glassy ZrO₂, reaction Zr-O + NH3 → Zr-NH2 + H-O of one molecule with one Zr-O bond, one typical bond, r = 2.05 Å, θ(Zr–O–Zr) = 98°/140° to it, nearest neighbors of attacked Zr: 7 O, of leaving O: 3 Zr; PBE0-D3(BJ) on r2SCAN+rVV10 geometries (remark: a learned potential made the glass); computed band gap at Γ of the host cell before the molecule is added 5.95 eV; computed supercell band gap at Γ with the unreacted molecule nearby 5.71 eV
bare Mo(110) surface, reaction MoCl5 → MoCl4* + Cl* at a full inhibitor layer of pivalic acid (bound by tBuCOOH → C5H9O* + O* + ½ H2; 2.6 per nm²), at a gas pressure of 10 Pa, in a 1.54 nm² simulation cell; transition-state theory on r2SCAN+rVV10 (remark: not checked against measurements; from a constrained structure, not a true saddle; the adsorbed precursor is ionized, so this holds only at about one per cell; the inhibitors move aside, over an unknown barrier; the top may be a constrained point on the way into the layer; with estimated vibrations); Arrhenius activation energy referenced to the adsorbed state at 400 °C 0.12 eV; log10 of the frequency factor for reaction of the adsorbed molecule in s⁻¹ at 400 °C 12.2; log10 of the first-order rate constant for reaction of the adsorbed species, in s⁻¹, at 400 °C 11.2; base-10 logarithm of the per-site forward rate in s⁻¹ at 400 °C, assuming no reverse reaction 4.1